How well do first-principles methods describe URuGa5 (P4/mmm)?

Lattice constant c
- calculated, DFT (PBEsol): 6.673 Å
- measured: 6.8 Å (HoGa5Co type)